[LDA (VWN)] CrMo2Ir6Zn3 in Cmmm (remark: doubtful: it includes the strain energy of another functional's geometry): energy relative to the composition-weighted average of MoIr2Zn and CrIr2Zn in their P4/mmm forms = 9.459 meV atom⁻¹